Calculated properties

Ba3CaO4 (Pm-3m) by SevenNet-0 (machine-learned potential) (remark: doubtful: the cell and its end members may not have kept one structure) -> excess enthalpy over a mechanical mixture of Fm-3m BaO and Fm-3m CaO 129.4 meV atom⁻¹